DFT results

| crystal | case | functional | remark | result |
|---|---|---|---|---|
| amorphous oxide with a metal composition of In:Ga:Zn = 3:1:1 | In atom (bonded to 5 O; 2.98 Å from the defect) at interstitial H (charge -1; as a hydroxyl; nearest metals In at 2.4 Å, In at 2.7 Å, In at 2.7 Å, In at 3.0 Å and Ga at 3.2 Å) | HSE06 on r²SCAN geometries | such values missed their lab check, which had only other elements; a learned potential made the glass; the structure isn't a minimum in HSE06; it may ionize in a larger cell; metals trap two of the electrons, and in HSE06 such forms are almost never as stable as charge +1 | ¹¹⁵In quadrupole coupling C_Q (eQV_zz/h) 221 MHz |
| GaN (gallium nitride) | defect pair of gallium-site iron and gallium-site calcium, charge -1, spin 5/2, about Cs symmetry, nucleus: Ga with 4 N at 1.94 to 1.95 Å, 3.15 Å from the atom with the most spin, mean of 2 alike | DD-PBE0 on HSE06 geometries | the isotropic part lacks core polarization | isotropic hf interaction constant a of ⁶⁹Ga 7.00 MHz; Ga-69 dipolar hyperfine constant A_dip (A∥ = A_iso + 2A_dip) 0.90 MHz |
| the second transition state in the aqueous cleavage of the Si-N bond of Si(NHSiH3)(NH2)2-NHSiH3 (a cluster model of silicon nitride) by H2F3⁻ | 3 further explicit waters, etchant at 1 mol/L, associative path; at this point: 2 H transfers | ωB97M-V/SMD//B3LYP-D4 | - | Wiberg bond order between the central Si and the leaving N 0.78; net atomic charge of the silicon centre from intrinsic atomic orbitals 1.77 e; net atomic charge of the leaving N from IAO population analysis -1.18 e |
| amorphous In-Ga-Zn oxide (In:Ga:Zn = 2:1:3) | O atom (neighbours Zn at 1.92 Å (which has 4 O), Zn at 2.02 Å (4 O), In at 2.16 Å (5 O), Zn at 2.16 Å (4 O); 2.25 Å from the defect) at an O vacancy (charge 0; the missing O was bonded to 3 In and 1 Zn; nearest metals In at 1.9 Å, Zn at 2.3 Å, In at 2.4 Å, In at 2.5 Å and Zn at 2.8 Å), 1 eV broadening, energy scale calibrated to ZnO's measured peak | r²SCAN with a full core hole | such values missed their lab check; a learned potential made the glass; it may ionize in a larger cell | leading-edge position of the O K-edge XAS at σ_abs = 0.25 Mb 531.66 eV; spectral centroid E_c of the oxygen K-edge absorption in the range 528 to 548 eV 538.34 eV; O K-edge XANES peak energy (peak 1 of 3) 533.4 eV; O K-edge photoabsorption peak location (no. 2 of 3) 535.0 eV; position of the 3rd of 3 oxygen K-edge X-ray absorption peaks 537.3 eV |